First-principles data

PBEsol predicts that Mo randomly substituted for Ni in nickel monoaluminide [Pm-3m] (11.8 defects per 100 lattice sites, i.e. 24% of the Ni sublattice) has a minimum interatomic distance r_min for Mo-Mo pairs of 2.44 Å, a minimum Mo–Ni nearest-neighbor distance of 2.73 Å, a minimum Mo–Al nearest-neighbor distance of 2.48 Å, a minimum interatomic distance r_min for Ni-Ni pairs of 2.66 Å, a minimum Ni–Al nearest-neighbor distance of 2.35 Å and a minimum interatomic distance r_min for Al-Al pairs of 2.64 Å.